Calculated properties

| Compound | Space group | Theory | Remark | Bulk modulus [GPa] |
|---|---|---|---|---|
| CoNi3B4 | Pm | PET-OMat-S (machine-learned potential) | - | 267 |
| Sr2CdPAs | Cmc21 | SevenNet-0 (machine-learned potential) | - | 40 |
| Sc4Zr | I4/m | PET-OMAD-S (machine-learned potential) | - | 58 |
| Ti3RhCo5Ir3 | P2/m | PET-OMat-S (machine-learned potential) | - | 215 |
| La6GeTe3S2 | C2/m | SevenNet-l3i5 (machine-learned potential) | - | 53 |
| RhGa4Al | I4/mcm | HISS | - | 107 |
| ZnBi2O4 | C2/m | PBEsol | - | 63 |
| Hf3NiGe2 | Pnma | PBEsol | - | 148 |
| Ti3Ru2Sn3 | P-62m | PBEsol | - | 144 |
| TiMn2Sb | Fm-3m | PBEsol | - | 208 |
| Cs5AuBr4 | I4/mmm | MACE-MPA-0 (machine-learned potential) | - | 9 |
| MgAlFe2Ni4C2 | I4/mmm | PBEsol | - | 222 |
| RbNaPtC6N6 | P312 | PBEsol | - | 18 |
| Ti3Mo | Imma | EAM (force field) | doubtful | 136 |
| CuAgAl2S2Te2 | P1 | WC | - | 66 |
| Ir2Rh3Pt2 | C2/m | PET-OMAD-S (machine-learned potential) | - | 316 |
| Ir8AgPtCu2 | Imm2 | PBEsol | - | 305 |
| Al4P2BiAs | I-4 | PET-MAD-S 1.6 (machine-learned potential) | - | 65 |
| CsClF6 | R-3m | PET-MAD-S 1.6 (machine-learned potential) | - | 13 |
| Ta3Ru4Al | P4/mmm | PBEsol | - | 256 |
| Sr2RuCoSi2 | P-4m2 | PBEsol | - | 34 |
| Nb2RhCo2 | P4/mbm | SevenNet-0 (machine-learned potential) | - | 213 |
| InAl4GaSe5S | Cm | PET-OMAD-S+D3(BJ) (machine-learned potential) | - | 37 |
| La2Ni2Sn | P4/mbm | PBEsol | - | 79 |